First-principles data

[PBEsol] MnZn2CoSe4 (space group P-42m, tetragonal) (remark: doubtful): N(E) within ~0.2 eV of EF = 0.567 states/eV per atom, spin polarization near EF = 100 %, maximum spin magnetic moment on a single atom = 3.342 Bohr magnetons
[r2SCAN+D3(BJ)] In2GaAlSb4 (space group Cm, monoclinic): electron effective mass = 0.03 mₑ
[PBEsol] CsPtH2 (space group Cmcm, orthorhombic): V/N = 22 Å^3/atom
[PBEsol] Sr3BPO3 (space group P63/mmc, hexagonal): frequency of the lowest Γ-point optical mode (negative values denote imaginary frequencies) = 61.21 cm⁻¹, average lattice thermal conductivity at 300 K = 2.736 W/m-K, basal-plane (⊥ c) lattice thermal conductivity at T = 300 K = 2.799 W/m-K, κL along the c axis at 300 K = 2.609 W/m-K, average lattice thermal conductivity of the isotopically pure crystal at 300 K = 2.760 W/m-K
[vdW-DF3-opt1] HfScZn2 (space group Fm-3m, cubic): frequency of the lowest Γ-point optical mode (negative values denote imaginary frequencies) = 144.6 cm⁻¹
[PBEsol] ilmenite-type MnNiO3 (space group R-3, rhombohedral), under biaxial strain of -3% in the (0001) plane, other dimensions fixed: frequency of the lowest Γ-point optical mode (negative values denote imaginary frequencies) = 217.5 cm⁻¹
[r²SCAN] Sr2K2NiO2Se2 (space group I4/mmm, tetragonal): V/N = 21 Å^3/atom
[LDA] CoIn4 (space group Pm-3m, cubic) (remark: doubtful: it includes the strain energy of another functional's geometry): formation energy = 0.1 eV atom⁻¹
[PET-OMAD-S (machine-learned potential)] Cu2Ga (space group P-3m1, trigonal): frequency of the lowest Γ-point optical mode (negative values denote imaginary frequencies) = 68.52 cm⁻¹
[r²SCAN] ScCoH6 (space group R-3m, rhombohedral): directional harmonic mean hole mass ⟨1/mh*⟩⁻¹ = 0.232 mₑ
[TM] Al4BN5 (space group R3m, rhombohedral): directional harmonic mean hole mass ⟨1/mh*⟩⁻¹ = 0.738 mₑ
[r²SCAN] Y2Co2Ga (space group Immm, orthorhombic): V/N = 18 Å^3/atom